{"formula": "uncovered (111) face of aluminum", "case": "W atom (in Cl4W; bonded to 4 Cl, and to 4 Al of the surface) of the adsorbed product of the step WCl5 → WCl4* + Cl*, 0.91 nm⁻² coverage", "xc": "RPBE ΔSCF on r²SCAN+rVV10 geometries", "remark": "its lab check passed, but had no case like this; its calibration, in a metal, may not carry over; the product may have lower forms; about the mean of a spin-split line; less sure for a transition metal in a compound", "W 4f7/2 BE (vs. E_F, one-point calibration to experiment) [eV]": 31.56}
{"formula": "uncovered (110) face of tungsten", "case": "surface W atom (bonded to 10 W, and to Al of the adsorbate; level with the adsorbate-free surface's top heavy atom; one of 4 alike) beside the adsorbed product of the step AlMe2* → AlMe* + Me* (earlier: AlMe3 monomer dissociates at its bond to Me), 0.88 nm⁻² coverage", "xc": "PBEsol ΔSCF on r²SCAN+rVV10 geometries", "remark": "its lab check passed, but had no case like this; the product may have lower forms", "W 4f7/2 BE (vs. E_F, one-point calibration to experiment) [eV]": 30.98, "W 4f7/2 CLS relative to the substrate component [eV]": -0.41}
{"formula": "AlN(10-10) with one NH2 on each surface Al atom and one H on each surface N atom", "case": "W atom (in F5W; bonded to 5 F, and to 2 N of the surface) of reacted WF6 (split into F5H2NW (with NH2 from the slab, on N) and F (on Al)), 1.08 nm⁻² coverage", "xc": "PBEsol ΔSCF on r²SCAN+rVV10 geometries", "remark": "its lab check passed, but had no case like this; its calibration, in a metal, may not carry over; other products may be lower; less sure, as electrons probably drifted into a level that the hole pulls down; functionals disagree widely; less sure for a transition metal in a compound", "BE(W 4f7/2) relative to E_vac of the surface prior to adsorption (single-line experimental calibration) [eV]": 40.25}
{"formula": "α-Al2O3 (0001) (hydroxylated, bridging OH: 15.3 nm⁻²)", "case": "W atom (in Cl3W; bonded to 3 Cl, and to 3 O of the surface) of the adsorbed product of the step O-H* + O-WCl4* → (O)2WCl3* + HCl (earlier: WCl5 binds at O-H and loses Cl as HCl), 0.73 nm⁻² coverage", "xc": "HSE06 ΔSCF on r²SCAN+rVV10 geometries", "remark": "its lab check passed, but had no case like this; its calibration, in a metal, may not carry over; the product may have lower forms; less sure, as electrons probably drifted into a level that the hole pulls down; about the mean of a spin-split line; less sure for a transition metal in a compound", "BE(W 4f7/2) relative to E_vac of the surface prior to adsorption (single-line experimental calibration) [eV]": 38.88}